DFT results

Crystal  Symmetry  Theory  Result
AgV2Br8  C2/m  r2SCAN+U+rVV10  magnetic moment at the Ag site -0.05 Bohr magnetons; magnetic moment at the V site 1.54 Bohr magnetons
Ca3Au2Sn  P4/mmm  r²SCAN  shear elastic modulus 26.2 GPa; Young's modulus of elasticity 67.2 GPa; Poisson's ratio ν 0.28; crystal density 7.03 g/cm^3; incompressibility K 51.7 GPa; universal elastic anisotropy (A_U) 0.14